Calculated properties

PBEsol on HSE06 geometries run on periclase (magnesia), N-vacancy pair (NO–VO), charge +2, spin 1/2, about C2 symmetry, nucleus: Mg with 5 O at 2.03 to 2.11 Å and 1 N at 2.19 Å, 2.19 Å from the atom with the most spin, mean of 2 alike (remark: the isotropic part lacks core polarization) finished: isotropic hyperfine constant a(²⁵Mg) = -2.49 MHz, ²⁵Mg axial hyperfine parameter b (A∥ = a + 2b) = -1.55 MHz
HSE06 run on HfZrO4 (HZO) (space group Pc), F-Mg pair (FO–MgHf), polar orthorhombic phase, Hf and Zr in alternate (001) planes, charge 0, spin 1/2, on the O site with 1 Hf and 2 Zr at a mean 2.11 Å, about C1 symmetry, nucleus: Mg with 6 O at 2.09 to 2.34 Å and 1 F at 2.28 Å, part of the defect, 2.1 Å from the atom with the most spin (remark: this charge is never the stable one; the isotropic part lacks core polarization) finished: isotropic hyperfine constant a(²⁵Mg) = 2.90 MHz, ²⁵Mg axial hyperfine parameter b (A∥ = a + 2b) = -0.24 MHz
DD-PBE0 on HSE06 geometries run on tetragonal SrTiO3 (space group I4/mcm), Mg on Ti's site next to interstitial H, charge 0, spin 1/2, about C1 symmetry, nucleus: Mg with 6 O at 1.96 to 2.09 Å and 1 H at 2.00 Å, part of the defect, 2.05 Å from the atom with the most spin (remark: this charge is never the stable one; some of the distortion may be the host's own; the isotropic part lacks core polarization) finished: isotropic hyperfine constant a(²⁵Mg) = 1.95 MHz, ²⁵Mg axial hyperfine parameter b (A∥ = a + 2b) = -0.24 MHz
PBEsol on HSE06 geometries run on β-silicon nitride, B-Mg pair (BSi–MgSi), charge -2, spin 1/2, about Cs symmetry, nucleus: Mg with 4 N at 1.93 to 2.00 Å, part of the defect, 2.0 Å from the atom with the most spin (remark: the isotropic part lacks core polarization) finished: isotropic hyperfine constant a(²⁵Mg) = 3.06 MHz, ²⁵Mg axial hyperfine parameter b (A∥ = a + 2b) = -0.14 MHz